Simulation summary

| formula | symmetry | case | functional | remark | solution energy (against bulk Pt) [eV] |
|---|---|---|---|---|---|
| orthorhombic TiSi2 | Fddd, #70 | interstitial Pt atom (Pt_{i}) | PBEsol on r2SCAN geometries | not checked against measurements | 1.76 |